formula; symmetry; case; method; OH adsorption energy (HSE06) [eV]
ZnO; F-43m; (110) surface; the study of adsorption in HSE06 (starting from r²SCAN's structures); 1.71
Sr2TmTaO6; P2_1/c, monoclinic; (10-1) facet; the study of adsorption in HSE06 (starting from r²SCAN's structures); 0.83